Crystal	Symmetry	Case	Functional	Remark	Result
Ge₆Si₅Sn	Cm, no. 8	-0.5% uniaxial deformation along [010]	rev-vdW-DF2	-	hole mass (harmonic mean over directions) 0.128 m_e
Ge₅Si₆Sn	Cm, no. 8	sheared by +1.5% between the [010] and [100] axes	DFT (PBE)	doubtful: the gap is so narrow that the bands may be inverted	hole mass (harmonic mean over directions) 0.108 m_e
chalcopyrite As₂SiZn	-	-3% equibiaxial strain in (100)	DFT (PBE)	-	hole mass (harmonic mean over directions) 0.161 m_e
S₅Se₃Zr₄	-	two-dimensional structure, +3.2% in-plane biaxial strain	DFT (r2SCAN)	-	hole mass (harmonic mean over directions) 0.257 m_e
MoS₃SeW	P3m1, no. 156	under uniaxial strain of +3% in the [11̄00] direction, other dimensions fixed	GFN1-xTB (tight binding)	-	hole mass (harmonic mean over directions) 0.768 m_e; energy relative to the unstrained cell 7.972 meV/atom; uniaxial stress, positive in tension 4.628 GPa
InAl3P2As2	R3m	-	DFT (PBEsol)	-	hole mass (harmonic mean over directions) 0.261 m_e
HfO₆Sr₂Zr	P2₁/c, no. 14	(001) plane strained biaxially by +2.4%, remaining dimensions unchanged	DFT (PBE)	doubtful	hole mass (harmonic mean over directions) 4.638 m_e
Al₄GaInSb₆	P3m1, no. 156	-	GLLB-SC	-	hole mass (harmonic mean over directions) 0.190 m_e
Pb2SrP2O8	R-3m	on the lattice of Ba2SrP2O8	DFT (PBEsol)	doubtful	hole mass (harmonic mean over directions) 2.917 m_e
O₉Pb₃Sn₂Zr	P4/mmm, no. 123	-	DFT (PBEsol)	-	hole mass (harmonic mean over directions) 1.645 m_e
F₂Na₄S₂Sr	P4/mmm, no. 123	-	DFT (LDA)	doubtful	hole mass (harmonic mean over directions) 1.744 m_e
BaO₆SrTi₂	P4/mmm, no. 123	+2% uniaxial deformation along [110]	DFT (PBEsol)	doubtful	hole mass (harmonic mean over directions) 1.143 m_e